{"formula": "Zr5BN4", "sg": "I4/m", "xc": "r2SCAN", "remark": "+1.27 eV on another face", "r2SCAN adsorption energy of H relative to that of OH [eV]": 1.06}